crystal, case, theory, remark, "reactive chemisorption energy, gas-phase reference (negative = exothermic) [eV]"
ClF3 on clean monoclinic ZrO2(-111), "coverage 0.75 per nm², reacted: split into FCl (on O and Zr) and 2 × F (on Zr), 2 Cl-F bonds opened", RPBE-D3//r2SCAN+rVV10, not checked against measurements; other products may be lower, -3.48